Computed values

compound; symmetry; method; result
KScTe2; #166; HSE06; "theoretical smallest direct gap 2.249 eV; hole mass (harmonic mean over directions) 0.303 m_e"
GeMnNi; #194; r²SCAN; net magnetic moment 1.3 μB/atom